{"compound": "amorphous phase of InGaZnO4 (270 K/ps quench)", "system": "Ga atom (bonded to 4 O; 3.95 Å from the defect) at an O vacancy (charge +2; the missing O was bonded to 1 In, 2 Ga and 1 Zn; nearest metals Ga at 2.1 Å, In at 2.2 Å, Ga at 2.3 Å, Zn at 2.4 Å and Ga at 3.6 Å)", "method": "r²SCAN", "remark": "such values missed their lab check; a learned potential made the glass", "⁷¹Ga quadrupolar coupling constant C_Q [MHz]": -10.0, "asymmetry parameter η of the electric field gradient tensor": 0.80}
{"compound": "amorphous gallium zinc oxide with an atomic Ga:Zn ratio of 1:2", "system": "Ga atom (bonded to 4 O; 2.96 Å from the defect) at an O vacancy holding one H (charge +1; as H on metal; the missing O was bonded to 2 Ga and 1 Zn; nearest metals Ga at 1.7 Å, Zn at 2.9 Å, Ga at 3.0 Å, Zn at 3.4 Å and Zn at 3.4 Å)", "method": "r²SCAN", "remark": "such values missed their lab check; a learned potential made the glass", "⁷¹Ga quadrupolar coupling constant C_Q [MHz]": 18.8, "asymmetry parameter η of the electric field gradient tensor": 0.34}
{"compound": "Ga2O3 with an amorphous structure", "system": "Ga atom (bonded to 4 O; 2.58 Å from the defect) at interstitial H (charge -1; as a hydroxyl; nearest metals Ga at 2.3 Å, Ga at 2.5 Å, Ga at 2.6 Å, Ga at 2.9 Å and Ga at 3.2 Å)", "method": "HSE06 on r2SCAN geometries", "remark": "such values missed their lab check; a learned potential made the glass; metals trap two of the electrons, and in HSE06 such forms are almost never as stable as charge +1; includes a lasting rearrangement of the glass", "⁷¹Ga quadrupolar coupling constant C_Q [MHz]": 25.5}
{"compound": "amorphous In-Ga-Zn oxide (In:Ga:Zn = 1:1:4)", "system": "Ga atom (neighbours O at 1.84, 1.84 and 1.87 Å; H at 1.61 Å; nearest metal Zn at 3.19 Å; 1.61 Å from the defect) at an O vacancy holding two H (charge 0; as two H on metals; the missing O was bonded to 2 Ga and 1 Zn; nearest metals Zn at 1.9 Å, Ga at 1.9 Å, Ga at 2.1 Å, Ga at 3.0 Å and Ga at 3.1 Å)", "method": "LAK on r2SCAN geometries", "remark": "such values missed their lab check; a learned potential made the glass; includes a lasting rearrangement of the glass", "⁷¹Ga quadrupolar coupling constant C_Q [MHz]": -7.6, "asymmetry parameter η of the electric field gradient tensor": 0.45}
{"compound": "a-In–Ga–Zn–O with cation ratio In:Ga:Zn = 1:1:2", "system": "Ga atom (bonded to 4 O; 3.44 Å from the defect) at an O vacancy holding one H (charge +1; as H on metal; the missing O was bonded to 2 In and 2 Zn; nearest metals Zn at 1.9 Å, In at 2.1 Å, In at 2.5 Å, Zn at 3.0 Å and Ga at 3.4 Å)", "method": "LAK on r2SCAN geometries", "remark": "such values missed their lab check; a learned potential made the glass", "⁷¹Ga quadrupolar coupling constant C_Q [MHz]": 16.0}
{"compound": "amorphous gallium zinc oxide with an atomic Ga:Zn ratio of 1:1", "system": "Ga atom (neighbours O at 1.83, 1.85 and 1.91 Å; H at 1.56 Å; nearest metal Zn at 2.85 Å; 1.56 Å from the defect) at interstitial H (charge -1; as H on metal; nearest metals Ga at 1.6 Å, Zn at 2.4 Å, Ga at 3.0 Å, Ga at 3.2 Å and Zn at 3.3 Å)", "method": "HSE06 on r2SCAN geometries", "remark": "such values missed their lab check; a learned potential made the glass; usually not the lowest form at this charge", "⁷¹Ga quadrupolar coupling constant C_Q [MHz]": -21.6, "asymmetry parameter η of the electric field gradient tensor": 0.88}
{"compound": "a-In–Ga–Zn–O with cation ratio In:Ga:Zn = 4:1:1", "system": "Ga atom (bonded to 5 O; 3.84 Å from the defect) at an O vacancy holding two H (charge 0; as two H on metals; the missing O was bonded to 2 In, 1 Ga and 1 Zn; nearest metals Ga at 2.0 Å, In at 2.4 Å, Zn at 2.4 Å, In at 2.5 Å and In at 3.2 Å)", "method": "LAK on r2SCAN geometries", "remark": "such values missed their lab check; a learned potential made the glass", "⁷¹Ga quadrupolar coupling constant C_Q [MHz]": -16.7}
{"compound": "amorphous indium gallium oxide with an atomic In:Ga ratio of 2:1", "system": "Ga atom (bonded to 4 O; 2.57 Å from the defect) at an O vacancy (charge 0; the missing O was bonded to 2 In and 1 Ga; nearest metals In at 1.7 Å, In at 1.7 Å, Ga at 2.6 Å, Ga at 3.1 Å and Ga at 3.3 Å)", "method": "r²SCAN", "remark": "such values missed their lab check; a learned potential made the glass; it may ionize in a larger cell", "⁷¹Ga quadrupolar coupling constant C_Q [MHz]": -16.3, "asymmetry parameter η of the electric field gradient tensor": 0.20}
{"compound": "amorphous In-Ga-Zn oxide (In:Ga:Zn = 1:2:1)", "system": "Ga atom (bonded to 5 O at 1.87 to 2.00 Å), defect-free, quenched sample 3", "method": "r2SCAN with semicore states", "remark": "such values missed their lab check; a learned potential made the glass", "⁷¹Ga quadrupolar coupling constant C_Q [MHz]": -11.3}
{"compound": "a-In–Ga–Zn–O with cation ratio In:Ga:Zn = 1:3:2", "system": "Ga atom (bonded to 4 O; 3.71 Å from the defect) at interstitial H (charge +1; as a hydroxyl; nearest metals Ga at 2.4 Å, Zn at 2.5 Å, Zn at 2.8 Å, Zn at 2.9 Å and Zn at 2.9 Å)", "method": "r²SCAN", "remark": "such values missed their lab check; a learned potential made the glass", "⁷¹Ga quadrupolar coupling constant C_Q [MHz]": -11.2, "asymmetry parameter η of the electric field gradient tensor": 0.46}
{"compound": "amorphous In-Ga-Zn oxide (In:Ga:Zn = 3:1:2)", "system": "Ga atom (with a share of the trapped electrons; neighbours O at 1.88, 1.88 and 1.94 Å; nearest metal In at 2.84 Å; 1.5 Å from the defect) at an O vacancy (charge 0; the missing O was bonded to 2 In and 1 Ga; nearest metals Ga at 1.5 Å, In at 1.8 Å, In at 2.5 Å, Ga at 3.4 Å and Zn at 3.5 Å)", "method": "LAK on r2SCAN geometries", "remark": "such values missed their lab check; a learned potential made the glass", "⁷¹Ga quadrupolar coupling constant C_Q [MHz]": -11.1, "asymmetry parameter η of the electric field gradient tensor": 0.34}
{"compound": "a-In–Ga–Zn–O with cation ratio In:Ga:Zn = 2:2:1", "system": "Ga atom (bonded to 4 O; 3.80 Å from the defect) at interstitial H (charge +1; as a hydroxyl; nearest metals Zn at 2.4 Å, Zn at 2.6 Å, In at 2.7 Å, In at 2.7 Å and In at 2.8 Å)", "method": "LAK on r2SCAN geometries", "remark": "such values missed their lab check; a learned potential made the glass; the sign means little, as η is near 1", "⁷¹Ga quadrupolar coupling constant C_Q [MHz]": 10.0}